Simulation summary

PET-MAD, by classical dynamics gives Li2O (Fm-3m) (element: Li, temperature: 600, vacancies: 2) a log₁₀ of the lithium self-diffusion coefficient (or its upper limit) from molecular dynamics with a universal machine-learning potential at 600 K with 2% of Li sites vacant of -6.56 cm²/s, a log₁₀ Li-ion conductivity (or upper bound) at 600 K with 2% Li vacancies from MD with a universal interatomic potential of -1.08 S/cm and an activation energy for Li diffusion with 2% Li vacancies from MD with a universal potential of 0.27 eV.